Computed values

We ran hybrid DFT (HSE06) on Al3TiTa11C9 (space group Cm) (distant dopant pair) and found that its density of states N(E) averaged over approximately EF ± 0.4 eV is 0.241 states/eV per atom.
When Bi4Pd4TeSe3 (space group R3) is calculated with DFT-PBEsol, the density of states N(E) averaged over approximately EF ± 0.4 eV is 0.414 states/eV per atom and the energy relative to the composition-weighted average of PdBiSe and PdBiTe in their P213 forms is 8.495 meV atom⁻¹.
When the neutral Nb vacancy (next to 6 N) in Nb2CN (space group P-6m2) (simulation box of 32 atoms) is calculated with vdW-DF-C09, the density of states N(E) averaged over approximately EF ± 0.4 eV is 0.414 states/eV per atom.
We ran optPBE-vdW on substitutional Hg on the Al site in AlTa2C MAX phase (space group P63/mmc) (1/8 substitution) and found that its density of states N(E) averaged over approximately EF ± 0.4 eV is 0.339 states/eV per atom.
We ran DFT-PBEsol on neutral interstitial Mg in Zr3Mg (space group Pmmn) (simulation box of 32 atoms) and found that its density of states N(E) averaged over approximately EF ± 0.4 eV is 1.011 states/eV per atom.
We ran hybrid DFT (HSE06) on neutral Ni on the W site in NiRu2W (space group P4/mmm) (simulation box of 32 atoms) and found that its density of states N(E) averaged over approximately EF ± 0.4 eV is 0.478 states/eV per atom.
We ran rev-vdW-DF2 on VTi2S4Te2 (space group C2/m) and found that its density of states N(E) averaged over approximately EF ± 0.4 eV is 0.590 states/eV per atom, its spin polarization ratio near the Fermi energy is 16.44 % and its maximum spin magnetic moment on a single atom is 1.390 Bohr magnetons.
When Ir3SeSTe4 (space group Cm) is calculated with DFT-PBEsol, the density of states N(E) averaged over approximately EF ± 0.4 eV is 0.211 states/eV per atom and the energy relative to the composition-weighted average of Ir3Se2Te4 and Ir3S2Te4 in their C2/m forms is 0.695 meV atom⁻¹.
We ran r2SCAN+rVV10 on the neutral S vacancy (site 1 of 3) in W3TaS3Se5 (space group Pm) (simulation box of 24 atoms) and found that its density of states N(E) averaged over approximately EF ± 0.4 eV is 0.180 states/eV per atom.
We ran WC on substitutional Pd on the Ni site in AuNiMn4N2 (space group P-6m2) (1/4 substitution) and found that its density of states N(E) averaged over approximately EF ± 0.4 eV is 0.643 states/eV per atom, its spin polarization ratio near the Fermi energy is -26.05 %, its net μ_spin per cell is 46.56 Bohr magnetons and its maximum spin magnetic moment on a single atom is 3.029 Bohr magnetons.
We ran DFT-PBEsol on substitutional Mn on the Cu site in CuZr2P (space group Amm2) (1/7 substitution) (remark: doubtful: it relaxed to a cell whose proportions differ from the given one's by over 8%) and found that its density of states N(E) averaged over approximately EF ± 0.4 eV is 0.674 states/eV per atom.
We ran N12 on TaIr5 (space group Cmmm) and found that its density of states N(E) averaged over approximately EF ± 0.4 eV is 0.717 states/eV per atom.
We ran rVV10 on neutral Pt on the Te site (site 2 of 2) in Pt2Se3Te (space group P3m1) (simulation box of 36 atoms) (remark: doubtful: the average over energy may be far from the value at the Fermi level itself, and can even change the other way) and found that its density of states N(E) averaged over approximately EF ± 0.4 eV is 0.308 states/eV per atom.
We ran r2SCAN+D3(BJ) on VMgGe (space group P4/nmm) and found that its density of states N(E) averaged over approximately EF ± 0.4 eV is 0.515 states/eV per atom.
We ran HSEsol on neutral O at an interstitial site in In5PdSc (space group P4/mmm) (simulation box of 28 atoms) and found that its density of states N(E) averaged over approximately EF ± 0.4 eV is 0.313 states/eV per atom.
We ran r2SCAN+D3(BJ) on AlZn3Sc2 (space group P63/mmc) and found that its density of states N(E) averaged over approximately EF ± 0.4 eV is 0.688 states/eV per atom.
When Al11ZnTi4 (space group P4mm) is calculated with hybrid DFT (HSE06), the density of states N(E) averaged over approximately EF ± 0.4 eV is 0.268 states/eV per atom.
When the neutral Mg vacancy (next to 8 Mg) in D03 YMg3 (space group Fm-3m) (simulation box of 32 atoms) is calculated with DFT (r2SCAN), the density of states N(E) averaged over approximately EF ± 0.4 eV is 0.480 states/eV per atom.
We ran HSE03 on 1T-palladium diselenide (space group P-3m1) and found that its density of states N(E) averaged over approximately EF ± 0.4 eV is 0.315 states/eV per atom.
When Zn substituting for Ge (site 1 of 3) in HfCo6Ge4Si2 (space group P312) (1 in 12) is calculated with DFT-PBEsol (remark: doubtful: the cells may differ in a second way, such as a distortion that only some of them made, so their differences needn't come from the stated change), the density of states N(E) averaged over approximately EF ± 0.4 eV is 0.694 states/eV per atom.
When Nb2Co3Cu (space group R-3m) is calculated with DFT (r2SCAN), the density of states N(E) averaged over approximately EF ± 0.4 eV is 1.326 states/eV per atom.
We ran optB86b-vdW on substitutional Ga on the In site in SnInSb2 (space group R-3m) (1/7 substitution) and found that its density of states N(E) averaged over approximately EF ± 0.4 eV is 0.524 states/eV per atom.
When neutral Cu on the Zn site in ZnCuLa4 (space group P4/mmm) (simulation box of 24 atoms) is calculated with SG4, the density of states N(E) averaged over approximately EF ± 0.4 eV is 1.309 states/eV per atom.
When Sc substituting for Nb in Ta2NbW5 (space group P-4m2) (1 in 4) is calculated with hybrid DFT (HSE06), the density of states N(E) averaged over approximately EF ± 0.4 eV is 0.526 states/eV per atom.